crystal; space group; case; method; result; experiment
(101)-oriented tetragonal Nb3B2 surface; P4/mbm; 5.8 Å thick; DFT-PBEsol; vacuum work function 3.80 eV; Nb3B2 (P4/mbm): work function 3.3 eV (thermionic emission)
PbCd5S2Se4; Cm; neutral S vacancy (3-fold site), 36-atom cell; DFT (LDA); "calculated maximum bandgap in the neighbourhood of the Fermi energy 0.873 eV; calculated occupied-unoccupied gap 0.873 eV"; -
CrPt7; Fm-3m; -; DFT-r2SCAN; "elastic stiffness c44 83.56 GPa; largest on-site spin moment 3.443 Bohr magnetons; polycrystalline Poisson's ratio ν (Hill average) 0.373"; -
(110)-oriented tetragonal RhPd5 surface; P4/mmm; 5.8 Å thick; DFT-r2SCAN; γ_surf 1.86 J/m²; -